Calculated properties

According to LDA, a (100)-oriented surface of Cd4LaNaP4 (P2/m, monoclinic) (7.0 Å slab) has an electron affinity (EA) of 3.7 eV. At the PBEsol level, a (10-10)-oriented surface of Al5GaN6 (P31m, trigonal) (14.1 Å slab) shows an electron affinity (EA) of 3.0 eV. At the PBEsol level, ClI5Rb2Sn (I4mm, tetragonal) shows an enthalpy of formation of -1.2 eV/atom. According to PBEsol, a (110)-oriented surface of AlRu2Ta (P4/mmm, tetragonal) (8.8 Å slab) has a near-Fermi-level density of states (DOS, window half-width ≈ 0.2 eV) of 0.598 states/eV per atom.